| compound | space group | functional | remark | energy of mixing ΔE_mix (reference states: Y3Sc2InN6 and Y3Sc2GaN6, both in space group P2/m) [meV/atom] |
|---|---|---|---|---|
| Y6Sc4InGaN12 | No. 12 | HSE | doubtful: it includes the strain energy of another functional's geometry | 0.420 |